Computed values

1. Co2Al5 (C2/m): r2SCAN meta-GGA a 8.398 Å, cell length b 3.588 Å, lattice parameter c 6.088 Å, mass per unit volume 4.614 g/cc, average nearest-neighbor distance 2.535 Å, β (conventional cell) 97.42 deg; vs experimental value: Co2Al5 (P63/mmc): density 4.329 g/cm³ (X-ray)
2. Cd2GaAl2 (P2/m): r2SCAN meta-GGA heat of formation 0.21 eV/atom